DFT-r2SCAN predicts that Cu4 Fe1 Pd4 [I4/mmm, tetragonal] has a field gradient Vzz (Fe) of 2.50 ×10²¹ V/m², a field gradient's asymmetry (Fe) of 0.00, a field gradient Vzz (Pd) of 4.70 ×10²¹ V/m², a field gradient's asymmetry (Pd) of 0.18, a quadrupole coupling size (Pd) of 75.0 MHz and a highest NQR line (Pd) of 22.4 MHz. DFT-r2SCAN gives Ni1 Pd1 V1 [Pmmm, orthorhombic] a field gradient Vzz (Ni) of 2.98 ×10²¹ V/m², a field gradient's asymmetry (Ni) of 0.84, a quadrupole coupling size (Ni) of 11.7 MHz, a highest NQR line (Ni) of 6.50 MHz, a field gradient Vzz (Pd) of -4.31 ×10²¹ V/m² and a field gradient's asymmetry (Pd) of 0.84. r²SCAN+rVV10 predicts that CsCdSbS3 [P21/m] has a field gradient Vzz (Sb) of -22.1 ×10²¹ V/m², a field gradient's asymmetry (Sb) of 0.05, a quadrupole coupling size (Sb) of 291 MHz and a highest NQR line (Sb) of 87.2 MHz. DFT-r2SCAN gives C1 Fe1 Ga1 V1 [P-3m1, trigonal] a field gradient Vzz (V) of 1.15 ×10²¹ V/m², a field gradient's asymmetry (V) of 0.04, a quadrupole coupling size (V) of 1.44 MHz, a highest NQR line (V) of 0.309 MHz, a field gradient Vzz (Fe) of -2.90 ×10²¹ V/m² and a field gradient's asymmetry (Fe) of 0.63. DFT-r2SCAN predicts that La3Fe2Ga3 [C2/m] has a field gradient Vzz (Fe) of 7.38 ×10²¹ V/m² and a field gradient's asymmetry (Fe) of 0.99. DFT-r2SCAN predicts that Cu2 Hg1 S3 Si1 Te1 [Cm, monoclinic] has a field gradient Vzz (Te) of -37.3 ×10²¹ V/m² and a field gradient's asymmetry (Te) of 0.77. r²SCAN+U gives La2CoF8 [C2/m] a field gradient Vzz (La) of -8.52 ×10²¹ V/m², a field gradient's asymmetry (La) of 0.93, a quadrupole coupling size (La) of 42.4 MHz, a highest NQR line (La) of 8.25 MHz, a field gradient Vzz (Co) of -9.39 ×10²¹ V/m² and a field gradient's asymmetry (Co) of 0.51. r²SCAN+rVV10 gives Cs2KPBr6 [P21/c] a field gradient Vzz (Cs) of 1.96 ×10²¹ V/m², a field gradient's asymmetry (Cs) of 0.90, a quadrupole coupling size (Cs) of 0.163 MHz, a highest NQR line (Cs) of 0.032 MHz, a field gradient Vzz (K) of 0.22 ×10²¹ V/m² and a field gradient's asymmetry (K) of 0.39. DFT-r2SCAN predicts that Nb2RuPd [P4/mmm] has a field gradient Vzz (Nb) of -0.50 ×10²¹ V/m², a field gradient's asymmetry (Nb) of 0.00, a quadrupole coupling size (Nb) of 3.91 MHz, a highest NQR line (Nb) of 0.651 MHz, a field gradient Vzz (Ru) of 7.64 ×10²¹ V/m² and a field gradient's asymmetry (Ru) of 0.00. DFT-r2SCAN gives As1 Co1 Pd1 [P4/nmm, tetragonal] a field gradient Vzz (Co) of -1.21 ×10²¹ V/m², a field gradient's asymmetry (Co) of 0.00, a quadrupole coupling size (Co) of 12.3 MHz, a highest NQR line (Co) of 2.64 MHz, a field gradient Vzz (As) of -4.49 ×10²¹ V/m² and a field gradient's asymmetry (As) of 0.00. DFT-r2SCAN predicts that Sr8MgPt2 [C2/m] has a field gradient Vzz (Mg) of -0.95 ×10²¹ V/m², a field gradient's asymmetry (Mg) of 0.19, a quadrupole coupling size (Mg) of 4.56 MHz and a highest NQR line (Mg) of 1.36 MHz. DFT-r2SCAN gives Nb1 Ta7 [I4/mmm, tetragonal] a field gradient Vzz (Nb) of 0.04 ×10²¹ V/m². r²SCAN+rVV10 predicts that Hf1 Rb1 Se3 Tl1 [P2_1/m, monoclinic] has a field gradient Vzz (Rb) of -7.22 ×10²¹ V/m², a field gradient's asymmetry (Rb) of 0.07, a quadrupole coupling size (Rb) of 23.3 MHz, a highest NQR line (Rb) of 11.7 MHz, a field gradient Vzz (Tl) of -10.1 ×10²¹ V/m² and a field gradient's asymmetry (Tl) of 0.15. DFT-r2SCAN predicts that Cu2 Pd2 Zn7 [Imm2, orthorhombic] has a field gradient Vzz (Pd) of 4.55 ×10²¹ V/m², a field gradient's asymmetry (Pd) of 0.69, a quadrupole coupling size (Pd) of 72.7 MHz and a highest NQR line (Pd) of 20.2 MHz. DFT-r2SCAN predicts that Ca1 Ga1 Ir1 Sn1 [Amm2, orthorhombic] has a field gradient Vzz (Ga) of 9.72 ×10²¹ V/m², a field gradient's asymmetry (Ga) of 0.01, a quadrupole coupling size (Ga) of 40.2 MHz, a highest NQR line (Ga) of 20.1 MHz, a field gradient Vzz (Sn) of 11.9 ×10²¹ V/m² and a field gradient's asymmetry (Sn) of 0.30. r²SCAN+rVV10 gives Cl2 Cs5 Sb1 Se4 [Amm2, orthorhombic] a field gradient Vzz (Sb) of 3.11 ×10²¹ V/m², a field gradient's asymmetry (Sb) of 0.62, a quadrupole coupling size (Sb) of 40.8 MHz, a highest NQR line (Sb) of 11.5 MHz, a field gradient Vzz (Cl) of -1.09 ×10²¹ V/m² and a field gradient's asymmetry (Cl) of 0.55. r²SCAN+rVV10 gives RbCaInTe3 [Cmcm] a field gradient Vzz (Rb) of 0.89 ×10²¹ V/m², a field gradient's asymmetry (Rb) of 0.58, a quadrupole coupling size (Rb) of 2.89 MHz, a highest NQR line (Rb) of 1.52 MHz, a field gradient Vzz (Ca) of 1.55 ×10²¹ V/m² and a field gradient's asymmetry (Ca) of 0.13. r²SCAN+rVV10 gives Hf1 Pb1 Rb2 Te4 [P2/m, monoclinic] a field gradient Vzz (Pb) of 5.42 ×10²¹ V/m², a field gradient's asymmetry (Pb) of 0.10, a field gradient Vzz (Hf) of -14.5 ×10²¹ V/m², a field gradient's asymmetry (Hf) of 0.12, a quadrupole coupling size (Hf) of 1179 MHz and a highest NQR line (Hf) of 252 MHz. DFT-r2SCAN predicts that Au1 Bi2 Ni1 [P-3m1, trigonal] has a field gradient Vzz (Ni) of -2.98 ×10²¹ V/m², a field gradient's asymmetry (Ni) of 0.00, a quadrupole coupling size (Ni) of 11.7 MHz, a highest NQR line (Ni) of 5.84 MHz, a field gradient Vzz (Bi) of 4.88 ×10²¹ V/m² and a field gradient's asymmetry (Bi) of 0.00. DFT-r2SCAN gives F6 K1 Ru1 [R-3m, rhombohedral] a field gradient Vzz (K) of 1.07 ×10²¹ V/m², a field gradient's asymmetry (K) of 0.00, a quadrupole coupling size (K) of 1.56 MHz, a highest NQR line (K) of 0.779 MHz, a field gradient Vzz (Ru) of -0.66 ×10²¹ V/m² and a field gradient's asymmetry (Ru) of 0.01. DFT-r2SCAN predicts that Al10 Ca1 Cu2 [Fmmm, orthorhombic] has a field gradient Vzz (Ca) of 0.35 ×10²¹ V/m², a field gradient's asymmetry (Ca) of 0.90, a quadrupole coupling size (Ca) of 0.340 MHz, a highest NQR line (Ca) of 0.067 MHz, a field gradient Vzz (Cu) of -1.98 ×10²¹ V/m² and a field gradient's asymmetry (Cu) of 0.49. DFT-r2SCAN predicts that VWCrRh9 [R3m] has a field gradient Vzz (Cr) of 0.08 ×10²¹ V/m², a field gradient's asymmetry (Cr) of 0.00, a quadrupole coupling size (Cr) of 0.286 MHz and a highest NQR line (Cr) of 0.143 MHz. r²SCAN+rVV10 gives Ca1 La4 Te5 [I4/m, tetragonal] a field gradient Vzz (Ca) of 0.55 ×10²¹ V/m², a field gradient's asymmetry (Ca) of 0.00, a quadrupole coupling size (Ca) of 0.539 MHz, a highest NQR line (Ca) of 0.115 MHz, a field gradient Vzz (La) of -0.54 ×10²¹ V/m² and a field gradient's asymmetry (La) of 0.87. DFT-r2SCAN predicts that Mo1 Pt7 Rh4 [P-1, triclinic] has a field gradient Vzz (Mo) of 0.96 ×10²¹ V/m², a field gradient's asymmetry (Mo) of 0.61, a quadrupole coupling size (Mo) of 0.511 MHz and a highest NQR line (Mo) of 0.144 MHz. DFT-r2SCAN predicts that As1 Sc2 Te1 [R3m, rhombohedral] has a field gradient Vzz (As) of 0.86 ×10²¹ V/m², a field gradient's asymmetry (As) of 0.00, a quadrupole coupling size (As) of 6.49 MHz, a highest NQR line (As) of 3.25 MHz, a field gradient Vzz (Te) of 4.55 ×10²¹ V/m² and a field gradient's asymmetry (Te) of 0.00. r²SCAN+rVV10 predicts that Li1 Pa1 Te4 Tl2 [P2/m, monoclinic] has a field gradient Vzz (Li) of 0.011 ×10²¹ V/m², a field gradient's asymmetry (Li) of 0.12, a quadrupole coupling size (Li) of 0.010 MHz and a highest NQR line (Li) of 0.005 MHz. DFT-r2SCAN gives Al2 C1 O1 [I-42d, tetragonal] a field gradient Vzz (Al) of -6.33 ×10²¹ V/m², a field gradient's asymmetry (Al) of 0.39, a quadrupole coupling size (Al) of 22.4 MHz, a highest NQR line (Al) of 6.55 MHz, a field gradient Vzz (C) of -0.54 ×10²¹ V/m² and a field gradient's asymmetry (C) of 0.00. DFT-r2SCAN gives rhombohedral YOF a field gradient Vzz (Y) of 1.51 ×10²¹ V/m², a field gradient's asymmetry (Y) of 0.00, a field gradient Vzz (O) of -0.55 ×10²¹ V/m², a field gradient's asymmetry (O) of 0.00, a quadrupole coupling size (O) of 0.343 MHz and a highest NQR line (O) of 0.103 MHz. DFT-r2SCAN gives YSc2Ag2 [P4/mbm] a field gradient Vzz (Ag) of -7.56 ×10²¹ V/m² and a field gradient's asymmetry (Ag) of 0.90. DFT-r2SCAN gives Mg3IrIn [P21/m] a field gradient Vzz (In) of -8.98 ×10²¹ V/m², a field gradient's asymmetry (In) of 0.47, a quadrupole coupling size (In) of 168 MHz and a highest NQR line (In) of 27.4 MHz. DFT-r2SCAN predicts that Mn1 Ru2 Ta1 [P4/mmm, tetragonal] has a field gradient Vzz (Ta) of -3.78 ×10²¹ V/m², a field gradient's asymmetry (Ta) of 0.00, a quadrupole coupling size (Ta) of 290 MHz, a highest NQR line (Ta) of 62.1 MHz, a field gradient Vzz (Mn) of -0.18 ×10²¹ V/m² and a field gradient's asymmetry (Mn) of 0.00. DFT-r2SCAN predicts that B1 Ba1 Na1 S3 [C2/m, monoclinic] has a field gradient Vzz (Ba) of 4.23 ×10²¹ V/m², a field gradient's asymmetry (Ba) of 0.14, a quadrupole coupling size (Ba) of 24.1 MHz, a highest NQR line (Ba) of 12.1 MHz, a field gradient Vzz (B) of 2.40 ×10²¹ V/m² and a field gradient's asymmetry (B) of 0.02.